Calculated properties

alpha-quartz SiO₂ in P3₂21, no. 154, substitutional zirconium impurity at the silicon site adjacent to lithium in an interstitial position, net spin 1 μB at charge 0 and 0 μB at charge -1
functional: HISS
remark: a lower electronic state was found; one vibration describes it poorly; such values missed their lab check
Huang–Rhys factor in charge state 0, starting from the geometry of charge state -1: 65
ħΩ (charge 0, 0/-1 configuration coordinate): 58 meV
Huang–Rhys factor in charge state -1, starting from the geometry of charge state 0: 58
ħΩ (charge -1, 0/-1 configuration coordinate): 41 meV
free-to-bound emission linewidth at 0 K (hole capture in charge state -1): 0.55 eV

gaseous PH2(tBu), name: (tert-butyl)phosphine
functional: G0W0@ωB97X-D3(BJ)//ωB97X-D3(BJ)
remark: not checked against measurements
electron binding energy of occupied level 10, numbered downward from the highest with degenerate levels taken together: 20.5 eV
electron binding energy of occupied level 11, numbered downward from the highest with degenerate levels taken together: 22.5 eV
electron binding energy of occupied level 12, numbered downward from the highest with degenerate levels taken together: 25.7 eV

the reaction CH3NH2* → CH3NH* + H* on Si-terminated Mo5Si3(110)
functional: rev-vdW-DF2
remark: this method missed its lab check
activation barrier relative to the adsorbed reactant: 0.78 eV
apparent activation barrier, referenced to the gas-phase reactant: -0.31 eV

monoclinic ZrO₂ in P2₁/c, no. 14, substitutional niobium impurity at the zirconium site adjacent to a substitutional scandium impurity at the zirconium site, charge -1, spin 1/2, about C1 symmetry, nucleus: Nb with 7 O at 1.96 to 2.31 Å, part of the defect and with the most spin
functional: HSE06
remark: transition-metal guests' couplings missed their lab check; much of the isotropic part may be the PAW potential's error; the PAW potential put a test molecule's isotropic part far off; the orbital term is left out, and may be large
⁹³Nb Fermi contact hyperfine coupling a_iso: -246 MHz